Calculated properties

β-trisilicon tetranitride, Nb atom occupying a Si lattice site, net spin 2 μB at charge -1 and 1 μB at charge -2 by r²SCAN (remark: such values missed their lab check) → PL FWHM (0 K, hole capture, initial charge -2) 0.64 eV
monoclinic (P21/c) Hf0.5Zr0.5O2, clamped to the polar phase's (111) plane at 0% biaxial strain, in its own lowest orientation, one quasi-random Hf16Zr16O64 cell by r²SCAN+rVV10 (remark: not checked against measurements; the monoclinic phase is strongly distorted) → tr(ε^S)/3 (static, relative) 25.2, out-of-plane static dielectric constant at constant strain, long axis about 55° and twofold axis about 55° off the film normal, the normal lying in its acute angle 21.6, one third of the trace of the optical dielectric tensor 4.71, lowest eigenvalue of the clamped static dielectric tensor 16.0, median principal value of the static relative permittivity tensor, constant strain 23.5, highest principal static relative permittivity at constant strain 36.1
F-loss channel forming TiF2(OH)⁻ in DEA to gaseous TiF3(OH) by PBE0-D3(BJ)//ωB97X-D3(BJ) (remark: not checked against measurements) → thermodynamic energy threshold E_thr at 0 K 5.05 eV
electron ionization of gaseous Mo(C2H4)(CO) with neutral loss of Mo(CO) to leave C2H4⁺ and 2 free electrons by PBE0-D3(BJ)//ωB97X-D3(BJ) (remark: not checked against measurements; a ground state's spin is unsure) → thermodynamic energy threshold E_thr at 0 K 11.87 eV